* reaction Ru(EtCp)(dmpd)* → Ru(dmpd)* + (EtCp)* on Ru(10-15) precovered with 5.9 CO per nm², 1.69 nm² cell, dmpd: 2,4-dimethylpentadienyl: RPBE//rev-vdW-DF2 (remark: no saddle was found on the path; the reactant is unbound in this method, so this means little; the top lies below the separated reactants or products) peak energy of the proposed reaction pathway with respect to the adsorbed reactant -0.10 eV
* Si dangling bond with three C back bonds near the interface of SiO2 on 4H-SiC{0001} polar faces, 0.8 Å into the 4H-SiC from interface 1, the Si face, (0001), of 4H-SiC against SiO2, total charge +1, reaction: Si-F → bare Si + F in a nearby bond: HSE06 hybrid DFT (remark: one path at one site in one model; the bonds that change differ from those named; an end point may not be fully relaxed; not checked against measurements) reverse reaction barrier 1.95 eV
* rutile GeO2 (P42/mnm) containing 2.2×10²¹ cm⁻³ substitutional W on Ge sites (6.25% site fraction), periodic array of neutral dopants, undoped r2SCAN lattice, site symmetry mmm, no SOC: LAK on r2SCAN geometries (remark: not checked against measurements; another form is close in energy, and other methods may prefer it; one dopant per cell can't show mixed charge states) number of itinerant carriers in the host bands per dopant 0.00
* antipolar orthorhombic (Pbca) ZrO2 doped with 6.25 cat.% Sn, 0% biaxial strain relative to the polar phase's (001) plane, lowest-energy orientation for this phase, one Zr30Sn2O64 SQS cell: DFT-LDA (remark: not checked against measurements) shortest cell edge in the pseudocubic setting 4.988 Å, middle pseudocubic lattice parameter 5.014 Å, largest of the three pseudocubic cell lengths 5.217 Å
* gaseous FeOCl2, name: dichlorooxoiron: binary-encounter-Bethe (BEB) theory on G0W0 levels//ωB97X-D3(BJ) (remark: not checked against measurements) total ionization cross section at an incident electron energy of 100 eV 11.0 Å², total ionization cross section at an incident electron energy of 200 eV 9.15 Å², total ionization cross section at an incident electron energy of 500 eV 5.66 Å², total ionization cross section at an incident electron energy of 1000 eV 3.52 Å²
* pristine monoclinic WO3(001) slab after swapping 0.9 O atoms per nm² for 2 Br atoms each, reaction O(surface) + 2 HBr(g) → 2 Br(surface) + H2O(g), periodic surface cell, 1.08 nm² in area: r2SCAN+rVV10 (remark: not checked against measurements) average ΔE of reaction over the coverage range from zero to the present coverage -0.55 eV
* reaction SiH2I2* → SiH2I* + I* on Si-terminated C54-TiSi2(111) precovered with 3.9 (Cp) per nm², slab area 1.82 × 10⁻¹⁴ cm² per cell: RPBE//rev-vdW-DF2 (remark: an adsorbed state may be short-lived; it may split as it lands; the layer has a lower arrangement that the search missed; the barrier may be far too high, as the top wasn't joined to the reactant; no saddle, as the path falls straight to the products; the reactant is unbound in this method, so this means little) peak energy of the proposed reaction pathway with respect to the adsorbed reactant 1.98 eV
* aqueous-phase germanium–oxygen bond cleavage by HCl in germanium modeled as the Ge(GeH3)3–OH cluster, microsolvated by 3 additional H2O, c(preassociated etchant) = 1 mol/L, direct path without an adduct: ωB97M-V/SMD//B3LYP-D4 (remark: this method missed its lab check; a deeper minimum may come first, from which it would be higher) free energy of activation ΔG_act (25 °C, max. rise from reactants or any prior minimum) 24.0 kJ/mol, log10(k_Eyring/s⁻¹) per bond at 25 °C with 1 mol/L pre-associated etchant 8.6